DFT results

formula & system & method & remark & ZPE correction to the activation energy from the adsorbed state [eV] & ZPVE correction to the saddle-point energy relative to isolated reactants [eV] \\
\hline
α-cristobalite SiO2(101) with 4.9 single silanols per nm² & etch step (*O)SiF3 + HF(g) + HF(g) → *OH + HF(g) + SiF4(g) (HF breaking the last Si-O back bond, with a second HF as the proton's relay; once the site has reacted with 2 HF), 1.63 nm² cell & r2SCAN+rVV10 & the saddle covers only a later part of the step & -0.07 & 0.10 \\